First-principles data

compound  space group  theory  static ε_r
InBa2O3F  P4/nmm  r2SCAN meta-GGA  20.2
alpha-Zn3(PO4)2  C2/c  r2SCAN meta-GGA  6.4
WNa6P4  P63mc  r2SCAN meta-GGA  9.5
AgTbBaS3  C2/m  r2SCAN and r2SCAN+rVV10  15.6
SmTlS2  R-3m  r2SCAN and r2SCAN+rVV10  21.9
AlCo2O4  Imma  r2SCAN+U and HSE06  8.8
spinel Rh2MgO4  Fd-3m  r2SCAN meta-GGA  9.7
ordered Cd0.2Zn0.8Se  R3m  r2SCAN meta-GGA  9.8